Calculated properties

formula	case	method	remark	energy measured from the phase-separated perovskites 0.75 BaTiO3 + 0.25 NaTaO3 [meV per formula unit]
8-formula-unit BaTiO3 perovskite supercell with 2 Na substituted for Ba and 2 Ta for Ti	a single unstressed quasi-random cell	HSE06 on r²SCAN+rVV10 geometries	not checked against measurements	67.7